Simulation summary

| Compound | Space group | Case | measured | Method | Remark | Result |
|---|---|---|---|---|---|---|
| SrI4 | P-1 | - | - | DFT-PBEsol | - | calculated largest gap near EF 1.562 eV; calculated HOMO-LUMO gap 1.562 eV |
| monoclinic CaAu2GeS2Se2 | C2, No. 5 | silicon atom occupying a germanium lattice site, 1 in 4 | - | DD-RSH-CAM | - | calculated largest gap near EF 2.096 eV; calculated HOMO-LUMO gap 2.096 eV |
| RbCN4HO | P-1 | - | - | DFT-HSE06 | - | calculated largest gap near EF 5.224 eV; calculated HOMO-LUMO gap 5.224 eV |
| Gd3YO6 | R-3 | - | - | HISS | - | calculated largest gap near EF 6.197 eV; calculated HOMO-LUMO gap 6.197 eV; largest local magnetic moment (spin contribution) 6.918 μB |
| monoclinic Mg2NiBr6 | C2/m, No. 12 | tellurium atom occupying a bromine lattice site (next to 2 Mg and 1 Ni), 1 in 18 | - | DFT-HSE06 | - | calculated largest gap near EF 1.507 eV; calculated HOMO-LUMO gap 1.009 eV; total spin moment ms of the cell 5 μB; largest local magnetic moment (spin contribution) 1.616 μB |
| WTe2 | - | selenium atom occupying a tellurium lattice site in a sheet, 4.17% Se | - | DFT-r2SCAN | - | calculated largest gap near EF 1.134 eV; calculated HOMO-LUMO gap 1.134 eV |
| Ga3NP2 | Imm2 | neutral Ga-on-P antisite, 30-atom cell | - | DFT (LDA) | - | calculated largest gap near EF 0.227 eV; calculated HOMO-LUMO gap 0.227 eV |
| monoclinic SiGe | C2, No. 5 | tin atom occupying a germanium lattice site (site 2 of 3), 1 in 15 | Si0.5Ge0.5 (alloy, amorphous): optical gap 1.45 eV (film, hydrogenated a-Si,Ge:H, about 50 at.% Ge, glow discharge, Tauc plot) | GFN1-xTB (tight binding) | - | calculated largest gap near EF 0.345 eV; calculated HOMO-LUMO gap 0.345 eV |
| hexagonal MgCdZnO3 | P63mc, No. 186 | - | - | Hartree-Fock | - | calculated largest gap near EF 10.32 eV; calculated HOMO-LUMO gap 10.32 eV |
| orthorhombic TlP5 | Pmc21, No. 26 | selenium atom occupying a phosphorus lattice site (site 4 of 8), 1 in 20 | - | DFT-HSE06 | - | calculated largest gap near EF 0.676 eV; calculated HOMO-LUMO gap 0.000 eV |
| monoclinic GaAl5P3As3 | Pm, No. 6 | neutral vacant arsenic site (site 1 of 3), 24-atom cell | - | DFT-r2SCAN | doubtful | calculated largest gap near EF 0.434 eV |
| Ga2Al5Sb7 | R3m | neutral Ga vacancy (site 2 of 2), 42-atom cell | - | DFT-HSE06 | doubtful | calculated largest gap near EF 0.595 eV |